formula, space group, case, theory, remark, ΔHf [eV/atom]
FePtPdNi, Pmmm, -, optB86b-vdW, -, -0.12
PbHfO3, Pnma, -, GGA-PBE, -, -2.58
MnFe4Co3, Pm, -, PET-OMat-S (machine-learned potential), -, 0.00
Ho3Ni2Al9, Immm, -, GGA-PBE, -, -0.51
Nb2WMoO8, C2/m, -, GGA-PBEsol, doubtful: it includes the strain energy of another functional's geometry, -2.35
Mg3Zn4O7, Cm, Cm order with 48% unlike pairs, LAK, doubtful: it includes the strain energy of another functional's geometry, -2.28
In3Al2As4Sb, R3m, -, GGA-PBE, -, -0.25
Rb2SnPbI6, P4/mmm, -, PET-MAD-S 1.6 (machine-learned potential), -, -1.19
SrZnAsI, Pmm2, -, MACE-MPA-0 (machine-learned potential), doubtful: it relaxed to a cell whose proportions differ from the given one's by over 8%, -0.77
Zn3TlPAs2, P-6m2, -, SCAN, doubtful: it includes the strain energy of another functional's geometry, -0.03
SnPb2CGe2, P3m1, -, GGA-PBE, -, 0.71
AgCuCl2, P3m1, -, GGA-PBEsol, -, -0.40